DFT results

Crystal & Space group & System & Method & Remark & Result \\
\hline
Au2KRb(010) surface & Amm2 & slab thickness = 14.1 Å & GGA-PBEsol & - & surface energy 0.33 J/m2 \\
AuAlS2 & P2/c & (010) surface, 10.6 Å film & r2SCAN+rVV10 & - & surface energy 0.48 J/m2 \\
Ag4PdSr & F-43m & neutral antisite palladium on the silver sublattice (Pd_Ag), 24-site supercell, all Δμ = 0 relative to the elemental phases & HSE & doubtful: it includes the strain energy of another functional's geometry & formation enthalpy -0.62 eV \\
Au2Ti & I4/mmm & bismuth on the gold site (Bi_Au), sublattice concentration 1/18 & GGA-PBEsol & - & DOS within ~0.4 eV of EF 0.789 states/eV per atom; spin polarization ratio near the Fermi energy 15.63 %; total spin magnetic moment of the cell 3.953 μ_B; maximum local spin moment 0.638 μ_B \\
Sn6CuAu3Ni2 & P-3m1 & neutral antisite copper on the tin sublattice (Cu_Sn) (site 2 of 3), 36-atom simulation cell & HSE & - & DOS within ~0.4 eV of EF 0.313 states/eV per atom \\
SnIrMnTi & F-43m & - & GGA-PBEsol & - & Poisson's ratio νH in the Hill approximation 0.298; longitudinal wave speed cL in a polycrystal 5.517 km/s; polycrystalline transverse sound velocity 2.959 km/s; elastic Debye temperature θD 402.4 K \\
Ti4TaRu5 & P4/mmm & (110) surface, 4.3 Å film & GGA-PBEsol & - & work function Φ 4.46 eV \\
AlIn6As5Sb2 & P1 & neutral antisite indium on the antimony sublattice (In_Sb) (next to 1 Al and 3 In), 28-site supercell, all Δμ = 0 relative to the elemental phases & rSCAN & doubtful: it includes the strain energy of another functional's geometry & formation enthalpy 1.75 eV \\
Ir2RhCo4Ni & P4/mmm & neutral Ir vacancy (next to 8 Co and 4 Ni), 32-atom cell & PBEsol+DMFT & - & maximum dynamically screened moment of a d shell in the paramagnetic state 1.009 μ_B; max. d-shell μ_inst 1.727 μ_B \\
TaN(110) surface & I41md & slab thickness = 17.4 Å & HSE & - & EA 2.36 eV \\
NiY6Ge2 & P-62m & - & OFR2 & - & formation energy -0.53 eV atom⁻¹ \\
Hf2Zr3N4 & P-3m1 & neutral Zr vacancy (3-fold site), 36-atom cell, from the pure elements & r2SCAN+SOC & doubtful: it includes the strain energy of another functional's geometry & formation enthalpy 3.51 eV \\